Within ωB97X-D3(BJ), gaseous AlMe(OSiH3) (name: methyl(siloxo)aluminium) is found to have a Hirshfeld partial charge on aluminum of 0.46 e, a net Hirshfeld charge on the Me ligand of -0.16 e, a Hirshfeld charge on the siloxo ligand of -0.30 e, a Hirshfeld atomic spin population of aluminum of 0.77, a spin population on the CH₃ ligand from Hirshfeld analysis of 0.16 and a Hirshfeld spin population on the siloxo ligand of 0.07.
w-Al$_{0.75}$Sc$_{0.25}$N with Zn at 18.8% of the metal sites and charge-balancing vacancies at 6.25% of the N sites (σ = 0, Al$_{27}$Sc$_{12}$Zn$_{9}$N$_{45}$ SQS (one configuration), lowest path found for P reversal of 48 f.u., no constraint on the path) was studied in r2SCAN (remark: not checked against measurements), where its activation barrier for ferroelectric switching equals 45.6 meV per formula unit.
Within rev-vdW-DF2, CHNH$_{2}$_ads on iridium (111) is found to have a d(C_ads–Ir_surf), shortest of 2.06 Å, a d(N_ads–Ir_surf), shortest of 2.13 Å, an intramolecular C–H bond length of the adsorbed species of 1.10 Å, an intramolecular C–N bond length of the adsorbed species of 1.48 Å and an intramolecular N–H bond length of the adsorbed species of 1.03 Å.
the aqueous cleavage of the Ge-O bond of GeCl(OH)2-OGeH3 (a cluster model of GeO2) by HCl (3 further explicit waters, etchant at 1 mol/L, its parts already together, associative path) was studied in LC-ωPBE-D3(BJ)/SMD//B3LYP-D4 (remark: this method missed its lab check; the change with temperature is unreliable), where its log10 of the per-bond transition state theory rate in s⁻¹ at 80 °C with 1 M preformed etchant complex equals 5.7.